BiHfNbO6 in P42nm was studied in r²SCAN, where its Nb–O nearest-neighbor distance equals 1.96 Å, its Hf–O nearest-neighbor distance equals 2.08 Å and its Bi–O nearest-neighbor distance equals 2.28 Å. tetragonal Pd2Sc3 in P4/mbm was studied in r²SCAN, where its Sc–Pd nearest-neighbor distance equals 2.78 Å. monoclinic K2NiN4O12 in Cc was studied in r2SCAN+U, where its N–O nearest-neighbor distance equals 1.22 Å, its Ni–O nearest-neighbor distance equals 2.04 Å and its K–O nearest-neighbor distance equals 2.74 Å. Within r2SCAN+rVV10, cubic ScCuRb2Br6 in Fm-3m is found to have a Cu–Br nearest-neighbor distance of 2.63 Å, a Sc–Br nearest-neighbor distance of 2.64 Å and a Rb–Br nearest-neighbor distance of 3.73 Å. Within r²SCAN, LaIrCu4 in Cmmm is found to have a Cu–Cu nearest-neighbor distance of 2.47 Å, an Ir–Cu nearest-neighbor distance of 2.60 Å and a La–Cu nearest-neighbor distance of 2.97 Å. Within r2SCAN+rVV10, cubic Rb2S is found to have a Rb–S nearest-neighbor distance of 3.34 Å. orthorhombic Pd2NiSr2 in Immm was studied in r²SCAN, where its Ni–Pd nearest-neighbor distance equals 2.57 Å and its Sr–Pd nearest-neighbor distance equals 3.12 Å. Within r²SCAN, monoclinic Nb2Gd4Na2K2O13 in C2/c is found to have a Nb–O nearest-neighbor distance of 1.84 Å, a Na–O nearest-neighbor distance of 2.26 Å, a Gd–O nearest-neighbor distance of 2.32 Å and a K–O nearest-neighbor distance of 2.79 Å. hexagonal Al2Pd3 in P6_3/mmc was studied in r²SCAN, where its Pd–Al nearest-neighbor distance equals 2.52 Å. Within r2SCAN+rVV10, triclinic C38H30CuN4O4 in P-1 is found to have a H–O nearest-neighbor distance of 0.98 Å, a H–C nearest-neighbor distance of 1.08 Å, a N–C nearest-neighbor distance of 1.29 Å, a C–O nearest-neighbor distance of 1.30 Å, a C–C nearest-neighbor distance of 1.36 Å and a Cu–O nearest-neighbor distance of 1.90 Å. cubic AlZnIrHf in F-43m was studied in r²SCAN, where its Hf–Ir nearest-neighbor distance equals 2.73 Å, its Hf–Zn nearest-neighbor distance equals 2.73 Å and its Ir–Al nearest-neighbor distance equals 2.73 Å. Within r2SCAN+U, triclinic Ni5Na2O10 in P-1 is found to have a Ni–O nearest-neighbor distance of 1.85 Å and a Na–O nearest-neighbor distance of 2.32 Å. Within r2SCAN+rVV10, tetragonal Bi4SnBa4 in P4_2/nmc is found to have a Sn–Bi nearest-neighbor distance of 2.92 Å and a Ba–Sn nearest-neighbor distance of 3.51 Å. tetragonal InHgAgF6 in P4_2nm was studied in r²SCAN, where its In–F nearest-neighbor distance equals 2.08 Å, its Hg–F nearest-neighbor distance equals 2.27 Å and its Ag–F nearest-neighbor distance equals 2.36 Å. rhombohedral SrRaI4 in R-3m was studied in r2SCAN+rVV10, where its Sr–I nearest-neighbor distance equals 3.40 Å and its Ra–I nearest-neighbor distance equals 3.60 Å. Within r²SCAN, rhombohedral Ti3CrS6 in R-3 is found to have a Ti–S nearest-neighbor distance of 2.42 Å and a Cr–S nearest-neighbor distance of 2.44 Å.